(110)-oriented aluminum with 2.2 × 10¹⁴ oxygen atoms/cm² added to its bare surface, recoil ejection of Al from the surface, 0 K, 0.90 nm² cell, one trajectory: Al kicked outward along the normal with 8.335 eV, 6 Al-Al and 2 Al-O bonds to the surface, 1.29 Å below the topmost atom by r2SCAN molecular dynamics -> instantaneous restoring force experienced by Al at time 7.16 fs 6.13 eV/Å, instantaneous restoring force experienced by Al at time 15.94 fs 2.90 eV/Å, instantaneous restoring force experienced by Al at time 24.91 fs 0.58 eV/Å, instantaneous restoring force experienced by Al at time 36.33 fs 0.50 eV/Å, instantaneous restoring force experienced by Al at time 48.25 fs 0.31 eV/Å, instantaneous restoring force experienced by Al at time 58.51 fs 0.51 eV/Å